First-principles data

CoNi2Al (space group R-3m) / PET-OMat-S (machine-learned potential) / bulk modulus K 168 GPa
MgZr2Al (space group P4/mmm) / rVV10 / formation enthalpy -0.2 eV/atom
Ca1 O2 Sr1 (space group P4/mmm, #123), 3:3 superlattice / PBEsol+D3(BJ) / computed bandgap energy 3.3 eV
δ-AuSn (space group P6₃/mmc, #194), +2.4% (0001) biaxial strain / HSE06 hybrid DFT (remark: doubtful) / strain energy per atom 10.77 meV per atom
Bi1 K1 S1 Se1 (space group R3m, #160) / r2SCAN meta-GGA / electron band mass 0.23 m_0
Br4 In3 Tl1 (space group Cmmm, #65) / MACE-MPA-0 (machine-learned potential) / formation enthalpy -0.8 eV/atom
pyrochlore Lu₂Zr₂O₇ (space group Fd3̄m, #227) / MACE-MPA-0 (machine-learned potential) (remark: without LO-TO splitting) / top zone-centre optical mode 762 cm^-1
Nb3MoC2N2 (space group Pmm2) / DFT (PBEsol) / formation enthalpy -0.7 eV/atom
cubic dilithium sulfide / DFT-LDA / formation enthalpy -1.5 eV/atom; vs measured: formation enthalpy -106.7 kcal/mol (298 K)
Ga1 Ir2 Sn1 Sr2 (space group P4mm, #99) / vdW-DF3-opt1 / DOS within ~0.2 eV of EF 0.569 states/eV per atom
Mg2 O3 V1 (space group Immm, #71) / PET-OMat-S (machine-learned potential) / Voigt–Reuss–Hill shear modulus 108.0 GPa / Hill-averaged Young's modulus 261.7 GPa / isotropic Poisson ratio (VRH) 0.212 / longitudinal wave velocity of the polycrystalline aggregate 8.543 km/s / S-wave velocity of the polycrystalline material 5.164 km/s / elastic-constant Debye temperature TD 786.6 K
zirconium disulphide (space group R3̄m, #166), +1% (0001) biaxial strain / rev-vdW-DF2 / atomic volume 23 Å³/atom
Ca1 S2 Sr1 (space group R3̄m, #166) / r2SCAN meta-GGA / electron band mass 0.42 m_0
As3 Ba4 Bi1 In1 Tl3 (space group Cm, #8) / MACE-MPA-0+D3(BJ) (machine-learned potential) / formation enthalpy -0.6 eV/atom
C2 Er2 La1 N1 (space group P3̄m1, #164) / r2SCAN meta-GGA / computed bandgap energy 0.0 eV
LiZn2GaSe4 (space group I-42m) / HISS (remark: without LO-TO splitting) / top zone-centre optical mode 363 cm^-1